Computed values

r2SCAN with HSE06 band edges run on Ca3B2N4 (#58), point defect C(N), Wyckoff site 4g, x = 0.08, y = 0.75, z = 0, growth conditions minimizing the defect's E_form finished: formation energy with Fermi level in mid gap = 1.60 eV